Simulation summary

Crystal  Space group  Case  Functional  Calculated smallest direct gap [eV]
Rb2CaSe2O8  R-3m  -2.25% biaxial strain in the (0001) plane, other dimensions held  vdW-DF-C09  3.927
Ga2Sc3N5  C2/m  -  DFT-HSE06  2.652